Calculated properties

Compound, Symmetry, System, Method, Remark, Result, measured
Ni2AuZn3, P4/mmm, on the lattice of Ni2AuCu3, HSE06, -, lowest optical phonon at the zone centre (negative if imaginary) 91.56 cm⁻¹, -
Cs4TlI4Cl, "I4, No. 79", -1.6% uniaxial strain along [100], PET-OMAD-S (machine-learned potential), -, lowest optical phonon at the zone centre (negative if imaginary) 19.51 cm⁻¹, -
h-boron nitride, "P63/mmc, No. 194", at 8 GPa, r2SCAN+rVV10, -, lowest optical phonon at the zone centre (negative if imaginary) 92.52 cm⁻¹; mean lattice thermal conductivity at 300 K 387.2 W/(m K); lattice thermal conductivity across the c axis at 300 K 561.2 W/(m K); lattice thermal conductivity along the c axis at 300 K 39.23 W/(m K); mean lattice thermal conductivity at 300 K with a single isotope of each element 460.6 W/(m K), "BN (h-BN, P63/mmc) at ambient pressure: thermal conductivity 390 W/(m K) (in the basal plane, 298 K); BN (hexagonal (α-BN), P63/mmc) at ambient pressure: thermal conductivity 2.9 W/(m K) (along c); BN (hexagonal, P63/mmc) at ambient pressure: thermal conductivity 0.2 W/(cm K) (ceramic, 293 K, hot-pressed)"
ordered YSb0.2P0.8, "Immm, No. 71", -, SevenNet-0 (machine-learned potential), -, lowest optical phonon at the zone centre (negative if imaginary) 54.96 cm⁻¹, -
AlNbPt2, "P4/mmm, No. 123", -, LDA, -, lowest optical phonon at the zone centre (negative if imaginary) 87.88 cm⁻¹, -
PtN2O2, "R-3m, No. 166", at 1 GPa, rVV10, doubtful: it relaxed to a cell whose proportions differ from the given one's by over 8%, lowest optical phonon at the zone centre (negative if imaginary) 73.75 cm⁻¹, -
SrNiZnGa, "R3m, No. 160", -, MACE-MPA-0 (machine-learned potential), -, lowest optical phonon at the zone centre (negative if imaginary) 57.85 cm⁻¹, -
ordered MgMnSe0.5Te1.5, "P-4m2, No. 115", -, HSE06, not the ground state, lowest optical phonon at the zone centre (negative if imaginary) 43.34 cm⁻¹, -